Crystal & Symmetry & System & Theory & Remark & Result \\
\hline
MnP-type iron arsenide & - & - & LDA & doubtful & density of states within about 0.2 eV of the Fermi energy 0.484 states/eV per atom \\
cubic InCa & Pm-3m, cubic & +2% uniaxial deformation along [111] & GGA-PBE & - & density of states within about 0.2 eV of the Fermi energy 0.505 states/eV per atom; average Fermi velocity 8.711 10⁵ m/s; ΔE vs. the undeformed cell 2.392 meV atom⁻¹; uniaxial normal stress (compression negative) 1.366 GPa \\
hexagonal PtRu & P-6m2, hexagonal & - & r²SCAN & - & density of states within about 0.2 eV of the Fermi energy 1.327 states/eV per atom; average Fermi velocity 3.700 10⁵ m/s \\
HfTaCSi & R3m & - & LDA & - & density of states within about 0.2 eV of the Fermi energy 0.653 states/eV per atom; average Fermi velocity 3.899 10⁵ m/s \\
orthorhombic NiPtCoMn & Pmmm, orthorhombic & (001) in-plane biaxial strain of +3% & LDA & - & density of states within about 0.2 eV of the Fermi energy 1.308 states/eV per atom; average Fermi velocity 2.427 10⁵ m/s; near-EF spin polarization 22.49 %; maximum local spin moment 2.763 Bohr magnetons \\
orthorhombic MnCrO₄ & Cmmm, orthorhombic & - & r²SCAN & - & density of states within about 0.2 eV of the Fermi energy 0.203 states/eV per atom; near-EF spin polarization -99.04 %; maximum local spin moment 2.617 Bohr magnetons \\
B2 AgSc & - & - & r²SCAN & - & density of states within about 0.2 eV of the Fermi energy 0.726 states/eV per atom; average Fermi velocity 5.158 10⁵ m/s; arithmetic mean of the Voigt and Reuss shear moduli 36.66 GPa; E_VRH 96.68 GPa; C11 122.0 GPa; C12 72.21 GPa \\
orthorhombic Re₇W & Pmmm, orthorhombic & - & PW91 & - & density of states within about 0.2 eV of the Fermi energy 0.838 states/eV per atom \\
monoclinic WGeSi & C2/m, monoclinic & - & r2SCAN+SOC & doubtful & density of states within about 0.2 eV of the Fermi energy 0.115 states/eV per atom \\
hexagonal ReWS₄ & P-6m2, hexagonal & fixed TiReS₄ cell & LDA & - & density of states within about 0.2 eV of the Fermi energy 0.491 states/eV per atom \\
trigonal Re₂SSe₃ & P3m1, trigonal & - & r²SCAN & - & density of states within about 0.2 eV of the Fermi energy 0.693 states/eV per atom \\
SrCa6Cd & P4/mmm & -0.8% biaxial strain in the (001) plane & GGA-PBEsol & - & density of states within about 0.2 eV of the Fermi energy 1.099 states/eV per atom; ΔE vs. the undeformed cell 0.371 meV atom⁻¹; mean in-plane stress (negative in compression) -0.127 GPa \\
perovskite-type Mn₄C & - & (111) in-plane biaxial strain of -2% & TPSS & doubtful & density of states within about 0.2 eV of the Fermi energy 0.723 states/eV per atom; near-EF spin polarization 38.42 %; maximum local spin moment 3.410 Bohr magnetons \\
hexagonal titanium diboride & - & (11-20) in-plane biaxial strain of -2% & RPBE & - & density of states within about 0.2 eV of the Fermi energy 0.123 states/eV per atom; ΔE vs. the undeformed cell 13.96 meV atom⁻¹; mean in-plane stress (negative in compression) -13.29 GPa \\
orthorhombic TiLaNSe₂ & I2₁2₁2₁, orthorhombic & - & GGA-PBE & doubtful & density of states within about 0.2 eV of the Fermi energy 0.213 states/eV per atom \\
B1 scandium nitride & - & (001) in-plane biaxial strain of +4.5% & PW91 & - & density of states within about 0.2 eV of the Fermi energy 0.019 states/eV per atom \\